Computed values

With HISS, we obtain for the Zn interstitial at the a-SiO₂/a-InGaZnO₄ interface, structural model 2 (3.9 Å into the amorphous SiO2 from interface 2, bonded to 3 O at charge +2, unbonded at charge 0) (remark: one site in one model; one charge is only metastable; the same calculation in HSE06 missed its lab check) a (+1/0) charge transition level above the VBM of amorphous InGaZnO₄ of 4.08 eV.